Computed values

* rhombohedral LuVSe2 (R-3m, No. 166): DFT (r2SCAN) bulk modulus 75 GPa
* triclinic Cs2Rb2TiO4(101) (P-1, No. 2): DFT (r2SCAN) ionization energy 2.75 eV
* tetragonal Cd2ZnBe7Te10 (P-4m2, No. 115): r²SCAN+rVV10 calculated band gap 1.90 eV
* 2H-MoS2 (P63/mmc): Meep, on r²SCAN+rVV10 with the gap of HSE06 wire-grid extinction ratio at 365 nm 49.8 dB, wire-grid transmittance at 365 nm 60 %
* rhombohedral KSc2ZrO2N2 (R-3m, No. 166): r²SCAN+rVV10 least plasma energy over polarisations 0.24 eV, ratio of the second-greatest to the greatest of the three principal plasma energies 1, share of sunlight that a flat surface absorbs 57 %, transmittance of daylight through a film 10 nm thick 69 %, plasmonic quality −ε1/ε2 at 633 nm 0.10, reflectance at 633 nm 40 %
* orthorhombic CaSiN2 (P212121, No. 19): DFT (r2SCAN) density 3.35 g/cm³, energy above competing phases 16 meV/atom, cohesive energy 5.51 eV/atom
* tetragonal GeNbTe (P4/nmm, No. 129): r²SCAN+rVV10 shear modulus 34 GPa, Young's modulus 85 GPa
* trigonal MgCu6Zn5 (P-3m1, No. 164): DFT (r2SCAN) shear modulus 38 GPa, Young's modulus 103 GPa
* Li5Sc4NbRh4CdSn5 (I-4): r²SCANh (remark: without LO-TO splitting) highest zone-center phonon frequency 420 cm-1
* rhombohedral Ag2F (R-3m, No. 166): DFT (r2SCAN) net magnetic moment 0.00 μB/atom
* orthorhombic HfSnO4 (Cmmm, No. 65): DFT (r2SCAN) change of the gap with temperature near 300 K at a fixed lattice, with r2SCAN's phonons -0.388 meV/K
* hexagonal La2AuSi3 (P-6m2, No. 187), spin-orbit: if heavy: Eliashberg theory (on r²SCAN's linear response, with PBEsol's spin-orbit correction) coherence length without defects in r2SCAN, with any correction for spin-orbit coupling 86 nm, spread of the superconducting gap over the Fermi surface in r2SCAN, with any correction for spin-orbit coupling 71 %, product of λ and the phonons' mean square energy in r2SCAN, with any correction for spin-orbit coupling 416 meV²
* cubic ZrOS, carriers: holes: a model fitted to full electron-phonon transport (PBEsol, on bands fitted to HSE06's, with spin-orbit coupling) best power factor with holes, as a mean over directions, by a model fitted to full matrix elements 9.0 μW/(cm K²)
* Ti3GaC2 MAX phase, spin-orbit: if heavy: phonons alone in r²SCAN, at 300 K phonon-limited resistivity at 300 K 19.10 μΩ cm, mean free path of electrons at 300 K in r2SCAN, with any correction for spin-orbit coupling 10.3 nm
* orthorhombic ScAsSe2S (Pnma, No. 62): hybrid DFT (HSE06) least vertical distance from the electrons' band to the next, near its edge, in HSE06, up to 5 eV 0.08 eV, limited density-of-states mass of the electrons in HSE06 0.74 mₑ
* Cu2TaNbO6 (C2/m): r²SCAN+U shear modulus 28 GPa, Young's modulus 72 GPa
* tetragonal Zr2Nb2In (P4/mmm, No. 123): DFT (r2SCAN) net magnetic moment 0.00 μB/atom
* rhombohedral YIrN2 (R-3m, No. 166): DFT (r2SCAN) formation energy -0.79 eV/atom
* monoclinic Hg2TeF5 (C2, No. 5), wavelength: 633, thickness: 10: DFT (r2SCAN) redness a* 40, yellowness b* 21, chroma C* 45, share of sunlight that a flat surface absorbs 59 %, transmittance of daylight through a film 10 nm thick 97 %, width of the hyperbolic range of photon energy 1.74 eV
* YAg3In2 (P-3m1): DFT (r2SCAN) formation energy -0.26 eV/atom
* rhombohedral La2ScAlO6 (R-3, No. 148): DFT (r2SCAN) electronic permittivity 4.57, lowest optical vibration at Γ 34 cm⁻¹, highest vibration at Γ, with the longitudinal shift 731 cm⁻¹, mean frequency of the polar vibrations 152 cm⁻¹
* tetragonal ScNb4Te4 (I4/m, No. 87): r²SCAN+rVV10 shear modulus 56 GPa, Young's modulus 141 GPa
* HgCdS4 (P21/c): r²SCAN+rVV10 volume 21.4 Å³/atom
* cubic NdIrTe (F-43m, No. 216): r²SCAN+rVV10 formation energy -0.94 eV/atom